Simulation summary

| Formula | Space group | Method | Result |
|---|---|---|---|
| HfNbAsP | P6₃mc, #186 | PET-OMat-S (machine-learned potential) | volume 18.1 Å³ per atom |
| FeCo₄Ga₃ | P4/mmm, #123 | DFT-PBEsol | incompressibility 203 GPa |